Calculated properties

According to PBEsol+DMFT, MnPt7Si2 (I4/mmm) (-3% [001] uniaxial strain) has a calculated band gap of 0.0 eV.

According to r²SCAN+rVV10, MoSe2Te2Ti (P3m1) (under biaxial strain of +0.8% in the (0001) plane) has a strain perpendicular to the (0001) plane of -0.421 %.

At the PBEsol+DMFT level, InRu2Y3 (P4/mmm) (+1% [100] uniaxial strain) shows a largest long-lived d-shell local moment in the paramagnetic state of 0.068 μ_B, a largest instantaneous d-shell moment m_inst of 1.458 μ_B and a quasiparticle mass renormalisation of 1.080.

According to CHGNet 0.3.0+D3(BJ) (machine-learned potential), C6H4Br2O2Se (Pc) (at 2 GPa) (remark: without LO-TO splitting) has a highest Γ-point phonon frequency of 3038 cm^-1.